DFT results

r2SCAN predicts that CuCdGaS3 [C222_1] has an electronic permittivity by r2SCAN of 6.92.
r2SCAN gives Cu2MoO5 [C2/m] a net magnetic moment of 0.00 μB per atom.
r2SCAN+rVV10 predicts that a film of cubic Pt (100) on cubic Cu3VSe4 (100) has a shortest distance across of 2.45 Å and an interface dipole of 0.898 eV.
r2SCAN+rVV10 with HSE06 band edges predicts that cubic La2Sn2O7 (100) on a cubic CaO (100) substrate has a valence offset (film less substrate) of -0.702 eV and a conduction offset (film less substrate) of -1.57 eV.
r2SCAN+rVV10 with HSE06 band edges predicts that the tetragonal Mo5Si3 (110)/cubic Ar (100) contact (remark: this method failed a lab check: a barrier's change between two metals on one substrate) has an electron barrier of 3.05 eV and a hole barrier of 7.37 eV.
r2SCAN+rVV10 with HSE06 band edges gives cubic Cu3VS4 (110) on a cubic In2O3 (110) substrate a valence offset (film less substrate) of 1.99 eV and a conduction offset (film less substrate) of 1.38 eV.
r2SCAN+rVV10 predicts that a W (110) coating on Mg-terminated KMgF3 (001) (remark: this method failed a lab check: a work of adhesion's change between two substrates) has a work of separation of 0.570 J/m², a work of adhesion (at most twice the metal's surface energy) of 0.571 J/m² and a contact angle of 149 degrees.
HSE06 with spin–orbit coupling gives In0.125Al0.125Ga0.75Sb/AlAs0.125Sb0.875 on GaSb(001) an electron barrier from the first layer into the second of 0.376 eV, a hole barrier from the first layer into the second of 0.498 eV, a calculated first layer's gap of 0.634 eV and a calculated second layer's gap of 1.51 eV.
r2SCAN+rVV10 gives I41md TaAs(103) on Fm-3m CaF2(111) a shortest distance across of 2.07 Å and an interface dipole of 1.35 eV.
r2SCAN predicts that the BaCd/Al2O3 interface (remark: a learned potential made the glass; this method failed a lab check: effective work function on HfO₂) has an effective work function of 3.32 eV.
r2SCAN+rVV10 with HSE06 band edges gives cubic Na2Te (111) on a cubic SrO (100) substrate a valence offset (film less substrate) of 0.558 eV and a conduction offset (film less substrate) of -1.50 eV.
r2SCAN gives Ba2Cu2O3 [C2/m] a volume of 21.1 Å³ per atom.
r2SCAN+rVV10 gives a film of orthorhombic Cs2Se3 (110) on rhombohedral NaYS2 (0001), coincidence cell 3 a work of separation of 0.467 J/m², a shortest distance across of 2.82 Å and an interface dipole of 0.924 eV.
r2SCAN predicts that PrOs2Si2 [I4/mmm] has an energy given off on taking up solid Mg of 0.00 eV per Mg atom and a mass that the first step takes up as Mg of 0.0 %.
r2SCAN+rVV10 predicts that a film of cubic CdSe (110) on cubic K2S (111), coincidence cell 4 has a work of separation of 0.332 J/m², a shortest distance across of 2.54 Å and an interface dipole of 2.13 eV.
r2SCAN+rVV10 predicts that Fm-3m Ni(100) on Pnma Ca2Si(001) (remark: this method failed a lab check: work of separation) has a work of separation of 2.72 J/m².